r2SCAN meta-GGA predicts that a Zn atom (bonded to 4 O; 3.44 Å from the defect) at interstitial H (charge -1; as H on metal; nearest metals Zn at 1.7 Å, In at 1.9 Å, Zn at 2.9 Å, In at 2.9 Å and In at 3.4 Å) in a-InGaZnO4 at a low density of 5.53 g/cm³ (remark: not checked against measurements; a learned potential made the glass; usually not the lowest form at this charge; without the cell's charged background, about 0.2 eV higher per unit of positive charge; with the core hole its sign may differ) has an initial-state ΔBE(Zn 1s) vs. the Zn mean in the defect-free film of -0.14 eV and a Zn 1s BE shift (initial state only, same atom, defective minus pristine) of -0.09 eV. r2SCAN meta-GGA predicts that a Zn atom (bonded to 5 O; to 6 O without the defect; 2.51 Å from the defect) at an O vacancy (charge +2; the missing O was bonded to 2 In and 2 Zn; nearest metals Zn at 2.5 Å, Zn at 2.5 Å, In at 2.5 Å, In at 3.0 Å and Zn at 3.1 Å) in amorphous InGaZnO_x (In/Ga/Zn molar ratio 2/1/3) (remark: not checked against measurements; a learned potential made the glass; without the cell's charged background, about 0.2 eV higher per unit of positive charge; with the core hole its sign may differ) has an initial-state ΔBE(Zn 1s) vs. the Zn mean in the defect-free film of -0.26 eV and a Zn 1s BE shift (initial state only, same atom, defective minus pristine) of 0.21 eV. r2SCAN meta-GGA predicts that a Zn atom (bonded to 4 O; 3.81 Å from the defect) at interstitial H (charge -1; as a hydroxyl; nearest metals Zn at 2.5 Å, In at 2.5 Å, Zn at 2.6 Å, Zn at 2.6 Å and In at 2.7 Å) in amorphous InGaZnO_x (In/Ga/Zn molar ratio 1/1/4) (remark: not checked against measurements; a learned potential made the glass; it may ionize in a larger cell; metals trap two of the electrons, and in HSE06 such forms are almost never as stable as charge +1; includes a lasting rearrangement of the glass; without the cell's charged background, about 0.2 eV higher per unit of positive charge; with the core hole its sign may differ) has an initial-state ΔBE(Zn 1s) vs. the Zn mean in the defect-free film of 0.36 eV and a Zn 1s BE shift (initial state only, same atom, defective minus pristine) of 0.19 eV. r2SCAN meta-GGA predicts that a Zn atom (neighbours O at 1.87, 1.94, 1.96 and 2.37 Å; nearest metal Zn at 2.79 Å; 2.82 Å from the defect) at interstitial H (charge +1; as a hydroxyl; nearest metals Zn at 2.4 Å, Zn at 2.4 Å, In at 2.6 Å, Zn at 2.8 Å and Zn at 2.9 Å) in amorphous InGaZnO_x (In/Ga/Zn molar ratio 3/1/1) (remark: not checked against measurements; a learned potential made the glass; without the cell's charged background, about 0.2 eV higher per unit of positive charge; with the core hole its sign may differ) has an initial-state ΔBE(Zn 1s) vs. the Zn mean in the defect-free film of 0.47 eV and a Zn 1s BE shift (initial state only, same atom, defective minus pristine) of 0.57 eV. r2SCAN meta-GGA gives a Zn atom (bonded to 4 O; 2.52 Å from the defect) at an O vacancy holding one H (charge +1; as H on metal; the missing O was bonded to 4 Zn; nearest metals Zn at 1.8 Å, Zn at 2.0 Å, Zn at 2.5 Å, Zn at 3.0 Å and Ga at 3.0 Å) in amorphous Ga-Zn mixed oxide with a molar Ga-to-Zn ratio of 1:2 (remark: not checked against measurements; a learned potential made the glass; without the cell's charged background, about 0.2 eV higher per unit of positive charge; with the core hole its sign may differ) an initial-state ΔBE(Zn 1s) vs. the Zn mean in the defect-free film of 0.16 eV and a Zn 1s BE shift (initial state only, same atom, defective minus pristine) of 0.30 eV. r2SCAN meta-GGA predicts that a Zn atom (bonded to 4 O; 2.52 Å from the defect) at interstitial H (charge +1; as a hydroxyl; nearest metals Zn at 2.4 Å, Zn at 2.5 Å, Zn at 2.5 Å, Zn at 2.6 Å and Zn at 2.6 Å) in amorphous Ga-Zn oxide (Ga:Zn = 1:5) (remark: not checked against measurements; a learned potential made the glass; without the cell's charged background, about 0.2 eV higher per unit of positive charge; with the core hole its sign may differ) has an initial-state ΔBE(Zn 1s) vs. the Zn mean in the defect-free film of 0.15 eV and a Zn 1s BE shift (initial state only, same atom, defective minus pristine) of 0.31 eV. r2SCAN meta-GGA gives a Zn atom (neighbours O at 1.91, 1.93, 1.97 and 2.33 Å; nearest metal Zn at 2.84 Å; 2.9 Å from the defect) at interstitial H (charge +1; as a hydroxyl; nearest metals Zn at 2.6 Å, In at 2.7 Å, In at 2.7 Å, In at 2.9 Å and Zn at 2.9 Å) in amorphous InGaZnO_x (In/Ga/Zn molar ratio 5/1/6) (remark: not checked against measurements; a learned potential made the glass; without the cell's charged background, about 0.2 eV higher per unit of positive charge; with the core hole its sign may differ) an initial-state ΔBE(Zn 1s) vs. the Zn mean in the defect-free film of 0.27 eV and a Zn 1s BE shift (initial state only, same atom, defective minus pristine) of -0.34 eV. r2SCAN meta-GGA predicts that a Zn atom (bonded to 4 O; 3.10 Å from the defect) at an O vacancy holding two H (charge 0; as two H on metals; the missing O was bonded to 1 In and 3 Zn; nearest metals Zn at 2.1 Å, Zn at 2.1 Å, Zn at 2.3 Å, In at 2.3 Å and Zn at 3.2 Å) in amorphous In-Zn mixed oxide with a molar In-to-Zn ratio of 1:3 (remark: not checked against measurements; a learned potential made the glass; with the core hole its sign may differ) has an initial-state ΔBE(Zn 1s) vs. the Zn mean in the defect-free film of 0.47 eV and a Zn 1s BE shift (initial state only, same atom, defective minus pristine) of 0.06 eV. r2SCAN meta-GGA predicts that a Zn atom (bonded to 4 O; 2.65 Å from the defect) at interstitial H (charge +1; as a hydroxyl; nearest metals Zn at 2.4 Å, Zn at 2.6 Å, Zn at 2.6 Å, Zn at 2.6 Å and Zn at 2.7 Å) in amorphous In-Zn oxide (In:Zn = 1:2) (remark: not checked against measurements; a learned potential made the glass; the structure isn't a minimum in HSE06; without the cell's charged background, about 0.2 eV higher per unit of positive charge; with the core hole its sign may differ) has an initial-state ΔBE(Zn 1s) vs. the Zn mean in the defect-free film of -0.23 eV and a Zn 1s BE shift (initial state only, same atom, defective minus pristine) of 0.04 eV. r2SCAN meta-GGA gives a Zn atom (bonded to 4 O; 2.35 Å from the defect) at interstitial H (charge +1; as a hydroxyl; nearest metals Zn at 2.4 Å, Ga at 2.4 Å, In at 2.4 Å, Ga at 2.8 Å and In at 2.8 Å) in amorphous In-Ga-Zn oxide (In:Ga:Zn = 1:2:1) (remark: not checked against measurements; a learned potential made the glass; without the cell's charged background, about 0.2 eV higher per unit of positive charge; with the core hole its sign may differ) an initial-state ΔBE(Zn 1s) vs. the Zn mean in the defect-free film of 0.03 eV and a Zn 1s BE shift (initial state only, same atom, defective minus pristine) of 0.03 eV. r2SCAN meta-GGA gives a Zn atom (bonded to 5 O; 2.40 Å from the defect) at interstitial H (charge +1; as a hydroxyl; nearest metals Zn at 2.4 Å, Ga at 2.5 Å, In at 2.6 Å, In at 2.9 Å and Ga at 3.0 Å) in amorphous InGaZnO_x (In/Ga/Zn molar ratio 3/2/1) (remark: not checked against measurements; a learned potential made the glass; without the cell's charged background, about 0.2 eV higher per unit of positive charge; with the core hole its sign may differ) an initial-state ΔBE(Zn 1s) vs. the Zn mean in the defect-free film of -0.08 eV and a Zn 1s BE shift (initial state only, same atom, defective minus pristine) of -0.01 eV. r2SCAN meta-GGA predicts that a Zn atom (neighbours O at 1.92, 2.00 and 2.02 Å; H at 1.61 Å; nearest metal Zn at 2.88 Å; 1.61 Å from the defect) at interstitial H (charge -1; as H on metal; nearest metals Zn at 1.6 Å, Zn at 1.6 Å, In at 2.7 Å, Zn at 3.1 Å and Zn at 3.2 Å) in amorphous InGaZnO_x (In/Ga/Zn molar ratio 1/3/6) (remark: not checked against measurements; a learned potential made the glass; usually not the lowest form at this charge; includes a lasting rearrangement of the glass; without the cell's charged background, about 0.2 eV higher per unit of positive charge; with the core hole its sign may differ) has an initial-state ΔBE(Zn 1s) vs. the Zn mean in the defect-free film of 0.49 eV and a Zn 1s BE shift (initial state only, same atom, defective minus pristine) of 0.31 eV. r2SCAN meta-GGA predicts that a Zn atom (bonded to 4 O; 3.46 Å from the defect) at an O vacancy (charge +2; the missing O was bonded to 2 In and 1 Zn; nearest metals In at 2.0 Å, In at 2.1 Å, Zn at 2.8 Å, Zn at 3.3 Å and Zn at 3.5 Å) in amorphous In-Zn oxide (In:Zn = 1:1) (remark: not checked against measurements; a learned potential made the glass; without the cell's charged background, about 0.2 eV higher per unit of positive charge; with the core hole its sign may differ) has an initial-state ΔBE(Zn 1s) vs. the Zn mean in the defect-free film of -0.18 eV and a Zn 1s BE shift (initial state only, same atom, defective minus pristine) of 0.00 eV. r2SCAN meta-GGA gives a Zn atom (neighbours O at 1.97, 1.97 and 2.03 Å; H at 1.65 Å; nearest metal In at 2.93 Å; 1.65 Å from the defect) at interstitial H (charge -1; as H on metal; nearest metals Zn at 1.6 Å, In at 1.9 Å, In at 2.9 Å, Zn at 3.1 Å and In at 3.5 Å) in amorphous In-Zn oxide (In:Zn = 5:1) (remark: not checked against measurements; a learned potential made the glass; usually not the lowest form at this charge; without the cell's charged background, about 0.2 eV higher per unit of positive charge; with the core hole its sign may differ) an initial-state ΔBE(Zn 1s) vs. the Zn mean in the defect-free film of 0.50 eV and a Zn 1s BE shift (initial state only, same atom, defective minus pristine) of 0.37 eV. r2SCAN meta-GGA predicts that a Zn atom (bonded to 4 O; 2.63 Å from the defect) at an O vacancy (charge +2; the missing O was bonded to 2 In and 1 Ga; nearest metals In at 2.3 Å, In at 2.3 Å, Ga at 2.4 Å, Zn at 2.6 Å and Zn at 3.4 Å) in amorphous In-Ga-Zn oxide (In:Ga:Zn = 4:2:3) (remark: not checked against measurements; a learned potential made the glass; without the cell's charged background, about 0.2 eV higher per unit of positive charge; with the core hole its sign may differ) has an initial-state ΔBE(Zn 1s) vs. the Zn mean in the defect-free film of 0.00 eV and a Zn 1s BE shift (initial state only, same atom, defective minus pristine) of 0.30 eV. r2SCAN meta-GGA gives a Zn atom (bonded to 4 O; 3.03 Å from the defect) at an O vacancy holding one H (charge -1; as H on metal; the missing O was bonded to 3 In and 1 Ga; nearest metals In at 2.2 Å, In at 2.2 Å, Ga at 2.6 Å, In at 2.9 Å and In at 3.0 Å) in amorphous InGaZnO_x (In/Ga/Zn molar ratio 4/1/1) (remark: not checked against measurements; a learned potential made the glass; metals trap two of the electrons, and in HSE06 such forms are almost never as stable as charge +1; includes a lasting rearrangement of the glass; without the cell's charged background, about 0.2 eV higher per unit of positive charge; with the core hole its sign may differ) an initial-state ΔBE(Zn 1s) vs. the Zn mean in the defect-free film of 0.37 eV and a Zn 1s BE shift (initial state only, same atom, defective minus pristine) of 0.20 eV.